Hf4Ru2In5 [P2/m]
functional: DFT (r2SCAN)
R at λ = 450 nm: 52 %
R at λ = 550 nm: 52 %
R at λ = 633 nm: 56 %
R at λ = 650 nm: 57 %

LaRhPdSn [P-3m1]
functional: DFT (r2SCAN)
R at λ = 450 nm: 45 %
R at λ = 550 nm: 45 %
R at λ = 633 nm: 49 %
R at λ = 650 nm: 50 %

YbCu3Mn4O12 [Im-3]
functional: r2SCAN+U
R at λ = 450 nm: 27 %
R at λ = 550 nm: 24 %
R at λ = 633 nm: 27 %
R at λ = 650 nm: 27 %

MoCoP2 [Pnma, orthorhombic]
functional: DFT (r2SCAN)
R at λ = 450 nm: 47 %
R at λ = 550 nm: 47 %
R at λ = 633 nm: 48 %
R at λ = 650 nm: 48 %

Ca6Zn2N [Fm-3m, cubic]
functional: DFT (r2SCAN)
R at λ = 450 nm: 43 %
R at λ = 550 nm: 45 %
R at λ = 633 nm: 47 %
R at λ = 650 nm: 47 %

Y2AgIn8 [P4/mmm, tetragonal]
functional: DFT (r2SCAN)
R at λ = 450 nm: 68 %
R at λ = 550 nm: 70 %
R at λ = 633 nm: 73 %
R at λ = 650 nm: 73 %

ZrNiAl-type LaPtSn
functional: DFT (r2SCAN)
R at λ = 450 nm: 47 %
R at λ = 550 nm: 49 %
R at λ = 633 nm: 57 %
R at λ = 650 nm: 58 %

CoZn13 [C2/m, monoclinic]
functional: DFT (r2SCAN)
R at λ = 450 nm: 71 %
R at λ = 550 nm: 69 %
R at λ = 633 nm: 67 %
R at λ = 650 nm: 67 %

YbIrSn [P-62m, hexagonal]
functional: DFT (r2SCAN)
R at λ = 450 nm: 43 %
R at λ = 550 nm: 50 %
R at λ = 633 nm: 55 %
R at λ = 650 nm: 55 %

PdTe2 [Cmce]
functional: r2SCAN+rVV10
R at λ = 450 nm: 63 %
R at λ = 550 nm: 68 %
R at λ = 633 nm: 66 %
R at λ = 650 nm: 65 %

Zr3ZnAl3Ge2 [P-62m, hexagonal]
functional: DFT (r2SCAN)
R at λ = 450 nm: 55 %
R at λ = 550 nm: 52 %
R at λ = 633 nm: 52 %
R at λ = 650 nm: 51 %

Ti3Te2 [I4/mmm, tetragonal]
functional: r2SCAN+rVV10
R at λ = 450 nm: 45 %
R at λ = 550 nm: 44 %
R at λ = 633 nm: 48 %
R at λ = 650 nm: 47 %

LaNiPdGa2 [P4/nmm, tetragonal]
functional: DFT (r2SCAN)
R at λ = 450 nm: 49 %
R at λ = 550 nm: 56 %
R at λ = 633 nm: 60 %
R at λ = 650 nm: 60 %

BaZn2AlSi [Imm2, orthorhombic]
functional: DFT (r2SCAN)
R at λ = 450 nm: 56 %
R at λ = 550 nm: 53 %
R at λ = 633 nm: 49 %
R at λ = 650 nm: 48 %

HfPdPtAl [F-43m, cubic]
functional: DFT (r2SCAN)
R at λ = 450 nm: 36 %
R at λ = 550 nm: 37 %
R at λ = 633 nm: 46 %
R at λ = 650 nm: 52 %

HoOs2Si2 [I4/mmm]
functional: DFT (r2SCAN)
R at λ = 450 nm: 36 %
R at λ = 550 nm: 37 %
R at λ = 633 nm: 40 %
R at λ = 650 nm: 44 %

AgHf4N3 [R-3m]
functional: DFT (r2SCAN)
R at λ = 450 nm: 66 %
R at λ = 550 nm: 61 %
R at λ = 633 nm: 67 %
R at λ = 650 nm: 67 %

Yb3PbO [Pm-3m, cubic]
functional: DFT (r2SCAN)
R at λ = 450 nm: 42 %
R at λ = 550 nm: 40 %
R at λ = 633 nm: 40 %
R at λ = 650 nm: 41 %

Pd8SnP2 [C2/m, monoclinic]
functional: DFT (r2SCAN)
R at λ = 450 nm: 48 %
R at λ = 550 nm: 54 %
R at λ = 633 nm: 56 %
R at λ = 650 nm: 56 %

Ba2Mg3In [R-3m]
functional: DFT (r2SCAN)
R at λ = 450 nm: 48 %
R at λ = 550 nm: 57 %
R at λ = 633 nm: 60 %
R at λ = 650 nm: 60 %

BaAg3Ga2 [P6/mmm, hexagonal]
functional: DFT (r2SCAN)
R at λ = 450 nm: 69 %
R at λ = 550 nm: 70 %
R at λ = 633 nm: 73 %
R at λ = 650 nm: 73 %

LaMg9Rh2 [I4_1/amd, tetragonal]
functional: DFT (r2SCAN)
R at λ = 450 nm: 61 %
R at λ = 550 nm: 63 %
R at λ = 633 nm: 64 %
R at λ = 650 nm: 64 %

Pd3Au2Al2 [C2/m, monoclinic]
functional: DFT (r2SCAN)
R at λ = 450 nm: 48 %
R at λ = 550 nm: 55 %
R at λ = 633 nm: 62 %
R at λ = 650 nm: 63 %

LaZnIn3 [I-4m2]
functional: DFT (r2SCAN)
R at λ = 450 nm: 61 %
R at λ = 550 nm: 60 %
R at λ = 633 nm: 62 %
R at λ = 650 nm: 61 %